SrCuInSe3 (space group P21/m), (010) surface, 6.1 Å film / HISS+SOC (remark: doubtful: it includes the strain energy of another functional's geometry) / surface energy γ: 0.6 J/m^2
BiCuS2(10-10) surface (space group R-3m, No. 166), 10.8 Å thick film / DFT-PBEsol / surface energy γ: 0.4 J/m^2
AsHf(001) surface (space group Cmcm, No. 63), 10.9 Å thick film / r²SCAN+SOC (remark: doubtful: it includes the strain energy of another functional's geometry) / surface energy γ: 1.9 J/m^2
Ca3Pd2In3Ge (space group P-62m), (10-10) surface, 19.7 Å film / SevenNet-0 (machine-learned potential) / surface energy γ: 0.6 J/m^2
Ir (space group R-3m), (11-20) surface, 10.8 Å film / r²SCAN+SOC (remark: doubtful: it includes the strain energy of another functional's geometry) / surface energy γ: 3.0 J/m^2
YF3 (space group P-3c1), (0001) surface, 3.5 Å film / AM05 (remark: doubtful: it includes the strain energy of another functional's geometry) / surface energy γ: 0.5 J/m^2
Au3In2Pd(100) surface (space group C2/m, No. 12), 11.9 Å thick film / DFT-r2SCAN (remark: doubtful: it includes the strain energy of another functional's geometry) / surface energy γ: 0.9 J/m^2
CdSeTe2Zn2(100) surface (space group I-4m2, No. 119), 8.6 Å thick film / r²SCAN+D4 / surface energy γ: 0.4 J/m^2
N4TaW3(11-20) surface (space group P-6m2, No. 187), 4.3 Å thick film / PET-OMat-S (machine-learned potential) / surface energy γ: 2.0 J/m^2
TiTaCu (space group P4/nmm), (100) surface, 8.0 Å film / HSEsol (remark: doubtful: it includes the strain energy of another functional's geometry) / surface energy γ: 2.4 J/m^2
Co2Fe2Ni(100) surface (space group I4mm, No. 107), 6.1 Å thick film / DFT-r2SCAN / surface energy γ: 2.5 J/m^2
NaICl2 (space group P63/mmc), (10-10) surface, 15.2 Å film / MS0 (remark: doubtful: it includes the strain energy of another functional's geometry) / surface energy γ: 0.1 J/m^2
AgSc4Zn(110) surface (space group P4/mmm, No. 123), 4.6 Å thick film / DFT-HSE06 (remark: doubtful: it includes the strain energy of another functional's geometry) / surface energy γ: 1.1 J/m^2
GaMg4Sn5(110) surface (space group P4/mmm, No. 123), 9.4 Å thick film / DFT (LDA) (remark: doubtful: it includes the strain energy of another functional's geometry) / surface energy γ: 0.5 J/m^2
Rh2Ta(001) surface (space group Pnma, No. 62), 8.2 Å thick film / PET-OMAD-S (machine-learned potential) / surface energy γ: 2.4 J/m^2
C5Hf4Nb(100) surface (space group I4/m, No. 87), 14.5 Å thick film / DFT-r2SCAN / surface energy γ: 2.6 J/m^2
MnAl5 (space group P6322), (10-10) surface, 4.1 Å film / DFT-PBEsol / surface energy γ: 1.6 J/m^2
Mo2NbW3(010) surface (space group Imma, No. 74), 9.5 Å thick film / PET-OMat-S (machine-learned potential) / surface energy γ: 3.6 J/m^2
barite (barium sulfate), (001) facet, 7.1 Å thick film / DFT-PBEsol / surface energy γ: 0.3 J/m^2
Al3Co2Ni(110) surface (space group P4/mmm, No. 123), 8.0 Å thick film / MACE-MPA-0 (machine-learned potential) / surface energy γ: 1.9 J/m^2
MoCo8 (space group I4/mmm), (001) surface, 7.0 Å film / EAM (force field) / surface energy γ: 2.0 J/m^2
Cl6Cs2MnTl(110) surface (space group Fm-3m, No. 225), 14.9 Å thick film / DFT (LDA) (remark: doubtful: it includes the strain energy of another functional's geometry) / surface energy γ: 0.2 J/m^2
Al6NiZn2(10-10) surface (space group P-62m, No. 189), 11.9 Å thick film / r²SCAN+rVV10 / surface energy γ: 1.1 J/m^2
AuCu3 (space group I4/mmm), (100) surface, 7.4 Å film / DFT-PBEsol / surface energy γ: 1.6 J/m^2
CSc6Si2(111) surface (space group Fm-3m, No. 225), 15.0 Å thick film / HSE12s (remark: doubtful: it includes the strain energy of another functional's geometry) / surface energy γ: 1.1 J/m^2
CuPd3(0001) surface (space group P6_3/mmc, No. 194), 11.1 Å thick film / r²SCAN+SOC / surface energy γ: 1.5 J/m^2
Y2Ni2Ga (space group Immm), (010) surface, 7.9 Å film / DFT-r2SCAN / surface energy γ: 1.4 J/m^2
HfMgSc(100) surface (space group P4/nmm, No. 129), 9.5 Å thick film / WC (remark: doubtful: it includes the strain energy of another functional's geometry) / surface energy γ: 1.6 J/m^2
NiCu2Si (space group I-4m2), (100) surface, 3.6 Å film / DFT-HSE06 (remark: doubtful: it includes the strain energy of another functional's geometry) / surface energy γ: 1.3 J/m^2
CoAu5In4 (space group Cm), (010) surface, 4.4 Å film / PET-OMat-S (machine-learned potential) / surface energy γ: 0.7 J/m^2
CuMgP(10-10) surface (space group P6_3mc, No. 186), 13.7 Å thick film / MS0 (remark: doubtful: it includes the strain energy of another functional's geometry) / surface energy γ: 1.2 J/m^2
sodium perrhenate(101) surface (space group I4_1/a, No. 88), 9.8 Å thick film / DFT-r2SCAN / surface energy γ: 0.2 J/m^2